First-principles data

crystal; space group; system; method; remark; result
Sc₂AuGa₃; P3m1, no. 156; -; DFT (PBEsol); -; formation energy -0.72 eV per atom
ordered Ga₀.₈₇₅Al₀.₁₂₅P₀.₇₅As₀.₂₅; Cmm2, no. 35; -; WC; -; "theoretical widest gap near the Fermi level 1.377 eV; theoretical gap between filled and empty levels 1.377 eV"
FeCoNi; Pnma, no. 62; -; DFT (PBEsol); -; formation energy 0.01 eV per atom
TiTaNbRu₃; P4mm, no. 99; (1 1 0) face, slab thickness = 8.6 Å; vdW-DF2; doubtful; density of states within about 0.2 eV of the Fermi level 0.912 states/eV per atom
AcLa₂O₄Br; P4/mmm, no. 123; -; hybrid DFT (HSE06); -; "lattice constant a 4.146 Å; lattice constant c 9.716 Å; density 6.449 g/cm³; mean distance to the nearest neighbour 2.516 Å; mean distance from Br to its 20 nearest neighbours 3.878 Å"
D019 Fe3Sn; P63/mmc; Mg substituting for Sn, 1 in 6; DFT (PBEsol); -; "density of states within about 0.4 eV of the Fermi level 0.732 states/eV per atom; spin polarisation near the Fermi level -23.31 %; largest spin moment on one atom 2.260 μB"
IrRh₃; I4/mmm, no. 139; Mn substitutional on Rh (site 1 of 2), 1/24 substitution; r2SCAN+rVV10; doubtful; net spin moment of the cell 3.679 μB
MgInBr3; Pnma; Te substituting for Br (1-fold site), 8.33% Te; DFT (PBEsol); doubtful; "net spin moment of the cell 0.400 μB; largest spin moment on one atom 0.156 μB"
MgMnTe₂; P4̄m2, no. 115; -; hybrid DFT (HSE06); not the ground state; theoretical band gap 2.21 eV
CdGaNO; Pca21; Pb substituting for Ga, 1 in 8; PBEsol+D3(BJ); doubtful: it includes the strain energy of another functional's geometry; substitution energy 3.23 eV
ordered NbW₀.₅Mo₀.₅; P4/mmm, no. 123; (1 1 0) face, slab thickness = 4.5 Å; DFT (PBEsol); doubtful; density of states within about 0.2 eV of the Fermi level 1.499 states/eV per atom
LaAuCu₄; F4̄3m, no. 216; Cd substitutional on Au, 1/4 substitution; hybrid DFT (HSE06); -; substitution energy 0.44 eV